DFT results

Al(CH3CH(CH2)CH3)2(CH2CHCH2)/Al-terminated NiAl(100) by RPBE//rev-vdW-DF2 (remark: the same calculation in rev-vdW-DF2 missed its lab check on binding energies) -> Gibbs adsorption energy within the harmonic approximation at 200 °C and 10 Pa 0.31 eV, Gibbs adsorption energy within the harmonic approximation at 300 °C and 10 Pa 0.63 eV, Gibbs adsorption energy within the harmonic approximation at 400 °C and 10 Pa 0.95 eV